Simulation summary

r²SCAN predicts that tetragonal CaPt₂Ge₂ (calcium platinum germanide) (P4/nmm) has a colour CIELAB (L*) of 83, a colour CIELAB (a*) of -2, a colour CIELAB (b*) of 16 and a colour CIELAB (C*) of 16.
r²SCAN gives η-CFe₂W₄ a site moments (Fe) of 2.29 μB.